Calculated properties

K₂AgVSe₄ in Fddd, (100) surface, 4.4 Å slab
functional: HISS
ionization potential: 5.40 eV